Calculated properties

formula, case, functional, remark, result
"slab model of the orthorhombic Pca21 Hf0.5Zr0.5O2 (001) surface (free-standing, 6 cation layers)", "polar along c, alternating Hf/Zr cation planes, 26 Å² surface cell with 1 O per face exchanged for 2 F each, faces named after the polarization direction as cut", LDA on r2SCAN+rVV10 geometries, "not checked against measurements; the film left that phase as it relaxed, and what it became depends on the search; rough, as the bare film leaves this phase", "oxygen-to-fluorine substitution energy of the bare film per O replaced by 2 F (reactant HF, byproduct H2O, negative if favorable) -2.994 eV"
"slab model of the orthorhombic Pca21 HfO2 (001) surface (free-standing, 8 cation layers)", "polar axis along c, 2 × (O → 2 F) per face per 26 Å² cell, face polarity as cut", HSE06 on r2SCAN+rVV10 geometries, "not checked against measurements; the film left that phase as it relaxed, and what it became depends on the search; rough, as the bare film leaves this phase", "oxygen-to-fluorine substitution energy of the bare film per O replaced by 2 F (reactant HF, byproduct H2O, negative if favorable) -2.352 eV"
"slab model of the orthorhombic Pca21 ZrO2 (111) surface (free-standing, 5 cation layers)", "P ∥ c, 6 H2O(ads) per face, 46 Å² cell", r2SCAN on r2SCAN+rVV10 geometries, the same calculation in r2SCAN+rVV10 missed its lab check; includes the effect of the field from its faces' net charge, [E(slab + n H2O) − E(bare slab) − n E(H2O)]/n -0.954 eV
a free-standing (0001) film of 3 cation layers cut from wurtzite (P63mc) AlN, "2×2 cell, with 3 × (F⁻ added on the positive face and H⁺ added on the negative face) per 33 Å² cell", one-shot HSE06 on r2SCAN+rVV10 orbitals and geometries, "not checked against measurements; rough, as the bare film leaves this phase", "energy of reaction of the pristine film with HF, per charge pair formed on its faces (negative if exothermic) -2.555 eV"